Ti3CoPt2GeSi2 (Amm2)
functional: GGA-PBEsol
energy of mixing from Ti3Co3GeSi2 and Ti3Pt3GeSi2 in the P31m structure: -1.467 meV/atom

Ti3Co2PtGeSi2 (Amm2)
functional: LDA
remark: doubtful: it includes the strain energy of another functional's geometry
energy of mixing from Ti3Co3GeSi2 and Ti3Pt3GeSi2 in the P31m structure: -0.609 meV/atom